Computed values

Cd5S3Se3Zn in Cm, monoclinic, V(Cd)× defect (site 4 of 5), 24-atom supercell, elemental reference states / PBEsol (remark: doubtful) / defect formation energy 3.69 eV
BaPt2Ga2 in I4/mmm, neutral Pt-on-Ga antisite, 25-atom cell, from the pure elements / HSE06 (remark: doubtful: it includes the strain energy of another functional's geometry) / defect formation energy 0.84 eV
FePd2Pt in P4/mmm, tetragonal, V(Pt)× defect, 32-atom supercell, elemental reference states / PET-OMat-S (machine-learned potential) / defect formation energy 1.67 eV
Sr2TiOsO6 in Fm-3m, neutral Sr vacancy, 40-atom cell, from the pure elements / HSE06 (remark: doubtful: it includes the strain energy of another functional's geometry) / defect formation energy 5.48 eV
Cu4La4O4SSe3 in P4mm, tetragonal, S(i)× defect, 32-atom supercell, elemental reference states / r2SCAN / defect formation energy 1.62 eV
BFKO4P in Cc, monoclinic, V(F)× defect, 48-atom supercell, elemental reference states / r²SCAN+D4 (remark: doubtful: it includes the strain energy of another functional's geometry) / defect formation energy 6.63 eV
CsPb2Cl5 in Immm, neutral Cl vacancy (4-fold site), 32-atom cell, from the pure elements / HSE06 (remark: doubtful: it includes the strain energy of another functional's geometry) / defect formation energy 3.29 eV
LaZnSi in I41md, neutral Si vacancy, 30-atom cell, from the pure elements / r²SCAN+D3(BJ) / defect formation energy 2.47 eV
Br6CdCsSc in P312, trigonal, V(Br)× defect, 27-atom supercell, elemental reference states / PBEsol / defect formation energy 3.09 eV
Al3Ca2Pt4Sc in P-4m2, tetragonal, Sc(Al)× defect (8-fold site), 30-atom supercell, elemental reference states / r2SCAN / defect formation energy 0.42 eV
C5MoTa2Zr2 in C2/m, monoclinic, C(i)× defect, 30-atom supercell, elemental reference states / optB88-vdW (remark: doubtful: it includes the strain energy of another functional's geometry) / defect formation energy 3.71 eV
Mo12PtSi3 in Pmmm, orthorhombic, V(Mo)× defect (site 5 of 5), 32-atom supercell, elemental reference states / r²SCAN+SOC (remark: doubtful: it includes the strain energy of another functional's geometry) / defect formation energy 2.67 eV
O4SiTi in F-43m, cubic, V(Si)× defect, 24-atom supercell, elemental reference states / r2SCAN / defect formation energy 17.66 eV
Co5PdNi6 in Cmmm, neutral Co vacancy (site 1 of 3), 36-atom cell, from the pure elements / HSE06 (remark: doubtful: it includes the strain energy of another functional's geometry) / defect formation energy 2.06 eV
Ge5SiSn2 in Pmm2, orthorhombic, Sn(Ge)× defect (site 1 of 5), 32-atom supercell, elemental reference states / HSE06 (remark: doubtful: it includes the strain energy of another functional's geometry) / defect formation energy 0.24 eV
IrNi4Pd3Si8 in Cm, monoclinic, H(i)× defect, 32-atom supercell, elemental reference states / vdW-DF-C09 (remark: doubtful: it includes the strain energy of another functional's geometry) / defect formation energy 0.67 eV